First-principles data

According to ωB97X-D3(BJ), gaseous CH2FCH=CH2⁻ (doublet, in loosely held pieces, anion of: 3-fluoropropene) (remark: the ion is at best metastable) has an energy of zero-point vibrations of 1.817 eV. At the ωB97X-D3(BJ) level, gaseous RuHCl2⁻ (triplet, anion of: dichlorohydridoruthenium) shows an energy of zero-point vibrations of 0.217 eV. According to ωB97X-D3(BJ), gaseous GaMe2(NSi2H6)⁻ (doublet, anion of: (disilylamido)dimethylgallium) has an energy of zero-point vibrations of 3.468 eV. At the ωB97X-D3(BJ) level, gaseous TiCl4(OMe2) (name: tetrachloro(dimethyl ether)titanium) shows an energy of zero-point vibrations of 2.422 eV. At the ωB97X-D3(BJ) level, gaseous Rh(CO)3 (name: tricarbonylrhodium) shows an energy of zero-point vibrations of 0.626 eV, a smallest harmonic wavenumber of 32 1/cm and a highest normal-mode frequency (harmonic) of 2199 1/cm. At the ωB97X-D3(BJ) level, gaseous SF3 (name: sulfur trifluoride) shows an energy of zero-point vibrations of 0.199 eV. At the ωB97X-D3(BJ) level, gaseous SiH3(OMe) (name: methoxysilane) shows an energy of zero-point vibrations of 1.843 eV. At the ωB97X-D3(BJ) level, gaseous AlMe2(OSiH3)⁻ (doublet, anion of: dimethyl(siloxo)aluminium) shows an energy of zero-point vibrations of 2.708 eV. At the ωB97X-D3(BJ) level, gaseous ScCl2(OiPr)⁺ (doublet, cation of: dichloro(isopropoxo)scandium) shows an energy of zero-point vibrations of 2.677 eV. According to ωB97X-D3(BJ), gaseous GaMe3(PH3)⁺ (doublet, cation of: trimethyl(phosphine)gallium) has an energy of zero-point vibrations of 3.620 eV. At the ωB97X-D3(BJ) level, gaseous InMe3(OH2)⁻ (doublet, in loosely held pieces, anion of: aquatrimethylindium) shows an energy of zero-point vibrations of 3.457 eV. According to ωB97X-D3(BJ), gaseous SbH2(iPr)⁻ (doublet, anion of: dihydrido(isopropyl)antimony) (remark: the ion is at best metastable) has an energy of zero-point vibrations of 2.799 eV.